Calculated properties

[PET-OMAD-S (machine-learned potential)] B5N3PAs [Imm2, #44]: lowest optical phonon at the zone centre (negative if imaginary) = 146.2 cm⁻¹
[DFT-r2SCAN] CsKRb2Li4Te4 [I4mm], +0.75% biaxial strain in the (001) plane: lowest optical phonon at the zone centre (negative if imaginary) = 52.70 cm⁻¹, mean electronic relative permittivity = 4.133, long-wavelength refractive index (mean over directions) = 2.033, birefringence (extraordinary less ordinary index) = -0.074
[LC-ωPBE] Cu2MnSiSe4 [I-42m, #121]: lowest optical phonon at the zone centre (negative if imaginary) = 60.12 cm⁻¹
[DFT-PBEsol] AlBPSb [P3m1, #156]: lowest optical phonon at the zone centre (negative if imaginary) = 84.76 cm⁻¹
[MACE-MPA-0 (machine-learned potential)] Ag2AuTlTiTe4 [P-42m, #111]: lowest optical phonon at the zone centre (negative if imaginary) = 17.96 cm⁻¹
[DFT-PBEsol] HfRh6Ga [P4/mmm, #123]: lowest optical phonon at the zone centre (negative if imaginary) = 106.2 cm⁻¹, resistivity from phonons at 300 K (in the basal plane) = 23.80 μΩ cm, resistivity from phonons at 300 K (along c) = 21.98 μΩ cm, electron-phonon coupling constant λ = 0.320, electrons' mean free path at 300 K = 5.095 nm
[PET-OMat-S (machine-learned potential)] CdSiPBi [I212121], +2.4% uniaxial strain along [010]: lowest optical phonon at the zone centre (negative if imaginary) = 33.54 cm⁻¹
[DFT-PBEsol] Ta3TiN2 [P3m1, #156]: lowest optical phonon at the zone centre (negative if imaginary) = 72.47 cm⁻¹, resistivity from phonons at 300 K (in the basal plane) = 22.76 μΩ cm, resistivity from phonons at 300 K (along c) = 14.79 μΩ cm, electron-phonon coupling constant λ = 0.483, electrons' mean free path at 300 K = 6.120 nm
[DFT-PBEsol] Re2FeSn3 [Cmmm, #65], lattice parameters set to Mn2FeSn3 values: lowest optical phonon at the zone centre (negative if imaginary) = 49.00 cm⁻¹
[DFT (LDA)] rhombohedral elemental bismuth [R-3m, #166]: lowest optical phonon at the zone centre (negative if imaginary) = 62.81 cm⁻¹
[DFT-HSE06] Ba2SrMn2O8 [R-3m], +1.5% biaxial strain in the (0001) plane: lowest optical phonon at the zone centre (negative if imaginary) = -48.20 cm⁻¹
[DFT-HSE06] ScZrW4 [F-43m], -1.5% biaxial strain in the (111) plane: lowest optical phonon at the zone centre (negative if imaginary) = 139.5 cm⁻¹
[optPBE-vdW] VPt2Ag [P4/mmm]: lowest optical phonon at the zone centre (negative if imaginary) = 78.76 cm⁻¹
[DFT-PBEsol] CaPd2Pt2Ag [Imm2, #44]: lowest optical phonon at the zone centre (negative if imaginary) = 59.78 cm⁻¹
[SevenNet-l3i5+D3(BJ) (machine-learned potential)] RbBa2TaO5 [Immm, #71]: lowest optical phonon at the zone centre (negative if imaginary) = 54.62 cm⁻¹
[DFT-PBEsol] Li2MgHgF6 [R3, #146], +2% strain applied along the [0001] axis: lowest optical phonon at the zone centre (negative if imaginary) = 97.46 cm⁻¹, mean electronic relative permittivity = 2.540, long-wavelength refractive index (mean over directions) = 1.594, birefringence (extraordinary less ordinary index) = -0.010